{"formula": "amorphous Si3N4 with 4.3 NH2 and 4.3 NH per nm²", "case": "N atom (in a molecule with no bond to the surface; bonded to 2 C and Si; accepting an H bond from N) of intact adsorbed SiMe3(NMe2), coverage 0.86 per nm²", "xc": "PBEsol ΔSCF on r²SCAN+rVV10 geometries", "remark": "its lab check passed, but had no case like this; one small patch, and a learned potential made the glass; the surface is metastable, as it has a lower form", "N 1s binding energy (referenced to the vacuum level of the adsorbate-free surface, calibrated to one measured line) [eV]": 403.30, "N 1s CLS relative to the substrate component [eV]": 2.14}